{"compound": "TiMoN2", "space_group": "Pmmn", "system": "dilute Ga solute", "method": "r²SCAN", "heat of solution of gallium on the nitrogen sublattice [eV]": 6.23, "enthalpy of solution of Ga substituting for N at the solubility limit [eV]": 6.98, "volume change per Ga atom substituting for N [Å^3]": 12.6}